1. LaBiO4, (001) film, film thickness ~10 Å, plane indexed on the ordered lattice, Se replacing the outermost O atoms: DFT-PBEsol electron affinity 5.51 eV
2. BaVNiP2 [I-4m2]: DFT-r2SCAN volume 19.5 Å³/atom
3. Cd3Hg2Se2S3 [Imm2]: DFT-PBEsol formation energy -0.42 eV/atom
4. Mn11FePt4Pd2Ni2 [I4mm]: DFT-PBEsol (remark: doubtful) volume 13.2 Å³/atom
5. Cs2CuMnCl6 [I4/mmm], neutral H interstitial, 30-atom cell: DFT-r2SCAN net spin moment of the cell 13 μB, largest spin moment on one atom 4.365 μB
6. Sc3Pt2, (10-10) film, about 12 Å thick: DFT-r2SCAN work function 3.80 eV
7. LaNi2Al3 [P6/mmm]: DFT-HSE06 density of states within about 0.4 eV of the Fermi level 0.485 states/eV per atom
8. Mg6Ir2Rh, (0001) film, about 8 Å thick (on the ordered crystal's own axes), with Ag for the outermost Mg: DFT-HSE06 work function 4.14 eV
9. SrPtGa3 [I4mm], Ag dopant on a Pt site, substitution level 1/5: DFT-HSE06 density of states within about 0.4 eV of the Fermi level 0.358 states/eV per atom
10. Rb2AgAuH6 [I4/mmm], neutral Rb vacancy, 40-atom cell, from the pure elements: DFT-r2SCAN formation energy 3.61 eV
11. molybdenum dichloride dioxide (MoO2Cl2) [Pmc21], sheet, 2-layer-thick film: DFT-HSE06 electron affinity 5.71 eV
12. Cs2MoOBr5 [I4mm], F dopant on an O site, substitution level 1/4: DFT-r2SCAN substitution energy -0.55 eV
13. ScAgZn2 [Fm-3m]: DFT-PBEsol volume 16.0 Å³/atom
14. YAg2Al2 [Fmmm]: DFT-HSE06 volume 20.2 Å³/atom
15. ZnTaVO6 [Cm]: PBEsol+U (remark: doubtful) mean electron effective mass 2.54 m_e
16. LaY5PSb5 [Cm]: TM density of states within about 0.4 eV of the Fermi level 0.173 states/eV per atom